Crystal & Symmetry & Functional & Result \\
\hline
tetragonal LaCuPF & P4/nmm & r2SCAN & V$_{zz}$ at the La nucleus 2.15 ×10²¹ V/m²; EFG asymmetry (La) 0.00; La quadrupolar coupling constant C$_{Q}$ (absolute value) 10.7 MHz; highest La NQR frequency 2.30 MHz; V$_{zz}$ at the Cu nucleus 0.25 ×10²¹ V/m²; EFG asymmetry (Cu) 0.00 \\
tetragonal Ho$_{2}$Cu$_{2}$In & P4/mbm & r2SCAN & V$_{zz}$ at the Cu nucleus 4.53 ×10²¹ V/m²; EFG asymmetry (Cu) 0.76; Cu quadrupolar coupling constant C$_{Q}$ (absolute value) 24.1 MHz; highest Cu NQR frequency 13.2 MHz; V$_{zz}$ at the In nucleus 9.98 ×10²¹ V/m²; EFG asymmetry (In) 0.00 \\
Mg2VRh3 & Cmmm & r2SCAN & V$_{zz}$ at the V nucleus 0.93 ×10²¹ V/m²; EFG asymmetry (V) 0.18; V quadrupolar coupling constant C$_{Q}$ (absolute value) 1.16 MHz; highest V NQR frequency 0.249 MHz \\
monoclinic KMn$_{2}$InBr$_{6}$ & C2/c & r2SCAN+U+rVV10 & V$_{zz}$ at the K nucleus -0.71 ×10²¹ V/m²; EFG asymmetry (K) 0.41; K quadrupolar coupling constant C$_{Q}$ (absolute value) 1.04 MHz; highest K NQR frequency 0.535 MHz; V$_{zz}$ at the Mn nucleus 4.00 ×10²¹ V/m²; EFG asymmetry (Mn) 0.65 \\
tetragonal TiVMoMn & P4mm & r2SCAN & V$_{zz}$ at the Mn nucleus -1.97 ×10²¹ V/m²; EFG asymmetry (Mn) 0.00; Mn quadrupolar coupling constant C$_{Q}$ (absolute value) 15.7 MHz; highest Mn NQR frequency 4.70 MHz \\
tetragonal LaNiRhGaP & P4/nmm & r2SCAN & V$_{zz}$ at the La nucleus 6.68 ×10²¹ V/m²; EFG asymmetry (La) 0.00; La quadrupolar coupling constant C$_{Q}$ (absolute value) 33.3 MHz; highest La NQR frequency 7.14 MHz; V$_{zz}$ at the Ni nucleus 1.60 ×10²¹ V/m²; EFG asymmetry (Ni) 0.00 \\
trigonal La$_{3}$Sb$_{2}$Se & P$\bar{3}$m1 & r2SCAN+rVV10 & V$_{zz}$ at the Sb nucleus 1.25 ×10²¹ V/m²; EFG asymmetry (Sb) 0.00; Sb quadrupolar coupling constant C$_{Q}$ (absolute value) 16.4 MHz; highest Sb NQR frequency 4.93 MHz; V$_{zz}$ at the Se nucleus -2.86 ×10²¹ V/m²; EFG asymmetry (Se) 0.00 \\
orthorhombic RuCuGa$_{2}$ & Cmme & r2SCAN & V$_{zz}$ at the Ru nucleus -7.70 ×10²¹ V/m²; EFG asymmetry (Ru) 0.18; Ru quadrupolar coupling constant C$_{Q}$ (absolute value) 85.7 MHz; highest Ru NQR frequency 25.5 MHz; V$_{zz}$ at the Cu nucleus 1.89 ×10²¹ V/m²; EFG asymmetry (Cu) 0.20 \\
FrPtAtO6 & P312 & r2SCAN & V$_{zz}$ at the Fr nucleus -37.3 ×10²¹ V/m²; EFG asymmetry (Fr) 0.00; V$_{zz}$ at the At nucleus 20.7 ×10²¹ V/m²; EFG asymmetry (At) 0.00; V$_{zz}$ at the O nucleus -14.8 ×10²¹ V/m²; EFG asymmetry (O) 0.60 \\
Li2PbCl4 & I-42d & r2SCAN & V$_{zz}$ at the Cl nucleus 4.53 ×10²¹ V/m²; EFG asymmetry (Cl) 0.40; Cl quadrupolar coupling constant C$_{Q}$ (absolute value) 8.94 MHz; highest Cl NQR frequency 4.59 MHz \\
tetragonal hafnium germanate & I4$_{1}$/a & r2SCAN & V$_{zz}$ at the Hf nucleus 2.93 ×10²¹ V/m²; EFG asymmetry (Hf) 0.00; Hf quadrupolar coupling constant C$_{Q}$ (absolute value) 239 MHz; highest Hf NQR frequency 51.2 MHz; V$_{zz}$ at the Ge nucleus 8.31 ×10²¹ V/m²; EFG asymmetry (Ge) 0.00 \\
K3Y2PuSe6 & C2/m & r2SCAN+rVV10 & V$_{zz}$ at the Y nucleus 1.20 ×10²¹ V/m²; EFG asymmetry (Y) 0.02 \\
trigonal BaPdWO$_{6}$ & P312 & r2SCAN & V$_{zz}$ at the Ba nucleus -10.3 ×10²¹ V/m²; EFG asymmetry (Ba) 0.00; Ba quadrupolar coupling constant C$_{Q}$ (absolute value) 58.8 MHz; highest Ba NQR frequency 29.4 MHz; V$_{zz}$ at the W nucleus 11.2 ×10²¹ V/m²; EFG asymmetry (W) 0.00 \\
monoclinic Tl$_{2}$Mn$_{2}$SbSe$_{6}$ & C2/m & r2SCAN+rVV10 & V$_{zz}$ at the Tl nucleus -9.79 ×10²¹ V/m²; EFG asymmetry (Tl) 0.27; V$_{zz}$ at the Mn nucleus 0.38 ×10²¹ V/m²; EFG asymmetry (Mn) 0.77; Mn quadrupolar coupling constant C$_{Q}$ (absolute value) 3.01 MHz; highest Mn NQR frequency 0.827 MHz \\
Y3CBi & Pm-3m & r2SCAN & V$_{zz}$ at the Y nucleus -25.7 ×10²¹ V/m²; EFG asymmetry (Y) 0.00; V$_{zz}$ at the C nucleus 0.00 ×10²¹ V/m²; V$_{zz}$ at the Bi nucleus 0.00 ×10²¹ V/m² \\
rhombohedral ZnNiF$_{6}$ & R$\bar{3}$ & r2SCAN+U & V$_{zz}$ at the Zn nucleus -0.84 ×10²¹ V/m²; EFG asymmetry (Zn) 0.00; Zn quadrupolar coupling constant C$_{Q}$ (absolute value) 2.49 MHz; highest Zn NQR frequency 0.748 MHz; V$_{zz}$ at the Ni nucleus 0.166 ×10²¹ V/m²; EFG asymmetry (Ni) 0.00 \\
Ba3Sr4(BO3)3F5 & P63mc & r2SCAN & V$_{zz}$ at the Ba nucleus 9.34 ×10²¹ V/m²; EFG asymmetry (Ba) 0.12; Ba quadrupolar coupling constant C$_{Q}$ (absolute value) 53.3 MHz; highest Ba NQR frequency 26.7 MHz; V$_{zz}$ at the B nucleus 2.59 ×10²¹ V/m²; EFG asymmetry (B) 0.03 \\
CrMn2AlC & P4/mmm & r2SCAN & V$_{zz}$ at the C nucleus -1.16 ×10²¹ V/m²; EFG asymmetry (C) 0.51 \\
tetragonal Rh$_{4}$Zn$_{2}$InSn & P4/mmm & r2SCAN & V$_{zz}$ at the Rh nucleus 1.12 ×10²¹ V/m²; EFG asymmetry (Rh) 0.90; V$_{zz}$ at the In nucleus -0.36 ×10²¹ V/m²; EFG asymmetry (In) 0.00; In quadrupolar coupling constant C$_{Q}$ (absolute value) 6.70 MHz; highest In NQR frequency 1.12 MHz \\
Zn3Mn2O7 & Cmc21 & r2SCAN+U & V$_{zz}$ at the Mn nucleus 1.54 ×10²¹ V/m²; EFG asymmetry (Mn) 0.42; Mn quadrupolar coupling constant C$_{Q}$ (absolute value) 12.3 MHz; highest Mn NQR frequency 3.56 MHz \\
K2CuCl3 & Pnma & r2SCAN+rVV10 & V$_{zz}$ at the Cu nucleus 1.59 ×10²¹ V/m²; EFG asymmetry (Cu) 0.97; Cu quadrupolar coupling constant C$_{Q}$ (absolute value) 8.46 MHz; highest Cu NQR frequency 4.85 MHz \\
Ti5V(PO4)6 & P1 & r2SCAN+U & V$_{zz}$ at the V nucleus -6.59 ×10²¹ V/m²; EFG asymmetry (V) 0.99; V quadrupolar coupling constant C$_{Q}$ (absolute value) 8.29 MHz; highest V NQR frequency 1.59 MHz \\
orthorhombic Rb$_{2}$NiPt$_{2}$Se$_{4}$ & Fmmm & r2SCAN+rVV10 & V$_{zz}$ at the Rb nucleus -3.61 ×10²¹ V/m²; EFG asymmetry (Rb) 0.03; Rb quadrupolar coupling constant C$_{Q}$ (absolute value) 11.6 MHz; highest Rb NQR frequency 5.82 MHz; V$_{zz}$ at the Ni nucleus -12.8 ×10²¹ V/m²; EFG asymmetry (Ni) 0.30 \\
BiAm3O3 & C2/m & r2SCAN & V$_{zz}$ at the Bi nucleus 50.1 ×10²¹ V/m²; EFG asymmetry (Bi) 0.42; Bi quadrupolar coupling constant C$_{Q}$ (absolute value) 511 MHz; highest Bi NQR frequency 84.0 MHz \\